Calculated properties

compound, space group, functional, density ρ [g/cm³], decomposition energy (negative if stable) [meV per atom], cohesive energy [eV per atom]
Be2GeSiAs4, I-4, r²SCAN, 4.49, 0, 3.72